{"formula": "monoclinic HfO2", "sg": "P21/c", "case": "Bi incorporated on the Hf sublattice (Bi_Hf), q = -1", "xc": "r2SCAN meta-GGA", "QTAIM charge of a single Hf atom 3.6 Å away from the defect centre [e]": 2.64, "QTAIM charge of a single O atom 3.6 Å away from the defect centre [e]": -1.29, "QTAIM charge of a single Hf atom 3.9 Å away from the defect centre [e]": 2.63, "QTAIM charge of a single O atom 4.3 Å away from the defect centre [e]": -1.29, "QTAIM charge of a single O atom 4.5 Å away from the defect centre [e]": -1.35}